DFT results

Y5ScIn6 [Immm] by DFT (r2SCAN) → electric field gradient V<sub>zz</sub> at Sc -0.29 ×10²¹ V/m², EFG asymmetry (Sc) 1, magnitude of C<sub>Q</sub>(Sc) 1.52 MHz, highest zero-field quadrupole resonance frequency of the Sc nuclei 0.292 MHz
NaFeSe2 [C2/c] by DFT (r2SCAN) → electric field gradient V<sub>zz</sub> at Se -10.2 ×10²¹ V/m², EFG asymmetry (Se) 0.50
HgLaFrSe<sub>3</sub> [#63] by r²SCAN+rVV10 → electric field gradient V<sub>zz</sub> at Fr 9.31 ×10²¹ V/m², EFG asymmetry (Fr) 0.05, electric field gradient V<sub>zz</sub> at La 3.95 ×10²¹ V/m², EFG asymmetry (La) 0.63, magnitude of C<sub>Q</sub>(La) 19.7 MHz, highest zero-field quadrupole resonance frequency of the La nuclei 4.04 MHz
La3Co3In [Cmcm] by DFT (r2SCAN) → electric field gradient V<sub>zz</sub> at In 4.12 ×10²¹ V/m², EFG asymmetry (In) 0.73, magnitude of C<sub>Q</sub>(In) 76.8 MHz, highest zero-field quadrupole resonance frequency of the In nuclei 12.2 MHz
Sn<sub>5</sub>Ni<sub>5</sub>NbZr<sub>4</sub> [#160] by DFT (r2SCAN) → electric field gradient V<sub>zz</sub> at Nb -1.98 ×10²¹ V/m², EFG asymmetry (Nb) 0.00, magnitude of C<sub>Q</sub>(Nb) 15.3 MHz, highest zero-field quadrupole resonance frequency of the Nb nuclei 2.55 MHz
CuNbGeSi [#129] by DFT (r2SCAN) → electric field gradient V<sub>zz</sub> at Nb -3.24 ×10²¹ V/m², EFG asymmetry (Nb) 0.00, magnitude of C<sub>Q</sub>(Nb) 25.1 MHz, highest zero-field quadrupole resonance frequency of the Nb nuclei 4.18 MHz, electric field gradient V<sub>zz</sub> at Cu 2.47 ×10²¹ V/m², EFG asymmetry (Cu) 0.00
Zn<sub>2</sub>La<sub>2</sub>Si [#12] by DFT (r2SCAN) → electric field gradient V<sub>zz</sub> at Si 1.19 ×10²¹ V/m², EFG asymmetry (Si) 0.96
ZnBeSi<sub>2</sub>P<sub>4</sub> [#82] by DFT (r2SCAN) → electric field gradient V<sub>zz</sub> at Be 0.062 ×10²¹ V/m², EFG asymmetry (Be) 0.00, magnitude of C<sub>Q</sub>(Be) 0.080 MHz, highest zero-field quadrupole resonance frequency of the Be nuclei 0.040 MHz, electric field gradient V<sub>zz</sub> at Zn 0.124 ×10²¹ V/m², EFG asymmetry (Zn) 0.00